DFT results

Task: estimate the SevenNet-0 (machine-learned potential) result for RuNi7Ge4 (P-3m1, trigonal).
Answer: mean atomic volume 12.2 Å^3/atom

Task: estimate the MACE-MPA-0 (machine-learned potential) result for Fe2Pd5Ni3 (C2/m).
Answer: mean atomic volume 13.6 Å^3/atom